Computed values

Formula  Space group  Theory  Enthalpy of formation [eV per atom]
cubic Ba3 Ca1 Pd1  Pm-3m, cubic  r²SCAN  -0.2
tetragonal Ga1 Pd1 Sc2  P4/mmm, tetragonal  r²SCAN  -0.8
monoclinic Ca1 Cl1 Li1 Mo1 O4  P21/m, monoclinic  r²SCAN  -2.5
C26H28Cl2CuN4O8  P-1  r²SCAN+rVV10  -0.3
tetragonal As4 Ba4 Sn1  P42/nmc, tetragonal  r²SCAN+rVV10  -1.2
LaNi2Pt  R-3m  r²SCAN  -0.5
CrRhAsO6  P-31c  r²SCAN+U  -1.5
monoclinic Be1 H6 Li4  Cc, monoclinic  r²SCAN  -0.4
orthorhombic Cl4 Rb1 Sc1  Pbcn, orthorhombic  r²SCAN+rVV10  -2.5
hexagonal Ba3 In1 Sr3 Zn2  P-62m, hexagonal  r²SCAN  -0.2
orthorhombic Ba3 Pt3 Zn8  Immm, orthorhombic  r²SCAN  -0.5
tetragonal In4 Pd1 Zr3  P4/mmm, tetragonal  r²SCAN  -0.5
rhombohedral Na1 Se2 Ti1  R-3m, rhombohedral  r²SCAN  -1.4
tetragonal Ir1 Pt3 Si4 Y2  P-4m2, tetragonal  r²SCAN  -1.2
orthorhombic Bi2 Te1 Y3  Immm, orthorhombic  r²SCAN+rVV10  -1.3
orthorhombic Sc5 Y3  Pmm2, orthorhombic  r²SCAN  0.0